Computed values

Task: estimate the hybrid DFT (HSE06) result for a neutral oxygen-site vacancy (v_O) (site 1 of 2) in Nb2VO6 (No. 136) (36-atom simulation cell, with respect to the elemental phases) (remark: not the ground state; doubtful: it includes the strain energy of another functional's geometry).
Answer: E_f 6.10 eV

Q: What does DFT-PBEsol give for Au substituting for Ag (next to 9 Ag and 3 Cu) in Ag2Cu5Al5 (P3m1) (1 in 8)?
A: The average DOS within approximately ±0.4 eV of the Fermi level is 0.321 states/eV per atom.

Q: What does optB88-vdW give for a neutral gallium-on-scandium antisite (Ga_Sc) (next to 3 C) in Sc4Ga2CN (No. 164) (32-atom simulation cell)?
A: The average DOS within approximately ±0.4 eV of the Fermi level is 0.517 states/eV per atom.

Task: estimate the rVV10 result for a 2D sheet of AuCoF6 (No. 2) (number of layers: 2).
Answer: E_vac − E_VBM 8.26 eV

Task: estimate the DFT (r2SCAN) result for Ba4Mn3NiAs4N2 (P1) (remark: doubtful).
Answer: formation energy per atom -0.94 eV per atom

Q: What does DFT (LDA) give for V3S4(110) (No. 12) (12.2 Å slab) (remark: not the ground state)?
A: The average DOS within approximately ±0.2 eV of the Fermi level is 0.725 states/eV per atom, the spin polarization P close to the Fermi level is 9.92 % and the maximum spin magnetic moment on a single atom is 1.647 Bohr magnetons.

Task: estimate the DFT-PBEsol result for Mn2Co2SiGe(11-20) (No. 187) (4.0 Å slab).
Answer: average DOS within approximately ±0.2 eV of the Fermi level 0.978 states/eV per atom, spin polarization P close to the Fermi level -0.14 % and maximum spin magnetic moment on a single atom 2.526 Bohr magnetons

Q: What does vdW-DF2 give for a phosphorus substitutional on sulfur (P_S) in GaSF (No. 58) (sublattice concentration 1/8)?
A: The total magnetic moment per cell is 1 Bohr magnetons and the maximum spin magnetic moment on a single atom is 0.729 Bohr magnetons.

Q: What does hybrid DFT (HSE06) give for CuBiSF2(100) (No. 63) (5.8 Å slab)?
A: The electron affinity (EA) is 3.64 eV.

Task: estimate the DFT (r2SCAN) result for a neutral chromium-site vacancy (V_Cr) in Sc2MoCr (No. 99) (32-atom simulation cell).
Answer: average DOS within approximately ±0.4 eV of the Fermi level 0.980 states/eV per atom

Task: estimate the HISS+SOC result for Cd2STe(010) (No. 26) (15.0 Å slab).
Answer: electron affinity (EA) 4.10 eV

Q: What does hybrid DFT (HSE06) give for MgZr5Zn4(101) (No. 123) (13.0 Å slab) (remark: doubtful: it includes the strain energy of another functional's geometry)?
A: The E_surf is 1.78 J/m².

Task: estimate the DFT (r2SCAN) result for CaNi4O8 (No. 166).
Answer: maximum spin magnetic moment on a single atom 1.686 Bohr magnetons

Task: estimate the DFT (LDA) result for a chlorine substitutional on selenium (Cl_Se) (site 3 of 5) in Pb2Sn4SSe5 (No. 1) (sublattice concentration 1/10).
Answer: substitutional energy -0.31 eV

Task: estimate the DFT (r2SCAN) result for MgAgCl3 (No. 148).
Answer: effective mass of electrons 0.36 mₑ

Task: estimate the hybrid DFT (HSE06) result for NbNi2(001) (No. 139) (7.8 Å slab) (remark: doubtful: it includes the strain energy of another functional's geometry).
Answer: E_surf 2.64 J/m²

Q: What does hybrid DFT (HSE06) give for the (001) surface of Ni4Al (Imma) (5.9 Å film) (remark: doubtful: the cells may be in different spin or electronic states, so their differences needn't come from the stated change)?
A: The work function φ is 4.02 eV.

Q: What does mBEEF give for a tantalum substitutional on titanium (Ta_Ti) (site 1 of 3) in Ti10Ga6C (No. 162) (with 5% tantalum)?
A: The average DOS within approximately ±0.4 eV of the Fermi level is 0.841 states/eV per atom.

Task: estimate the TPSS result for α-Zr2N2S(11-20) (5.4 Å slab).
Answer: electron affinity (EA) 3.04 eV

Task: estimate the rMS-RPBEl result for RuPdSi4 (No. 166).
Answer: average DOS within approximately ±0.4 eV of the Fermi level 0.367 states/eV per atom

Task: estimate the DFT-PBEsol result for BaAu2Ga2 (I4/mmm) (remark: without LO-TO splitting).
Answer: maximum zone-center phonon frequency (no LO-TO splitting) 166 cm⁻¹

Task: estimate the DFT (r2SCAN) result for an aluminum substitutional on magnesium (Al_Mg) (site 2 of 2) in Mg5Zn3O8 (No. 139) (sublattice concentration 1/10) (remark: doubtful).
Answer: total magnetic moment per cell 0.222 Bohr magnetons and maximum spin magnetic moment on a single atom 0.039 Bohr magnetons

Task: estimate the DFT-PBEsol result for In2PSb (No. 122).
Answer: bulk modulus B 53 GPa

Q: What does DFT (r2SCAN) give for a neutral tin-on-selenium antisite (Sn_Se) (site 2 of 5) in Pb3Sn3SSe5 (No. 156) (36-atom simulation cell, with respect to the elemental phases)?
A: The E_f is 2.43 eV.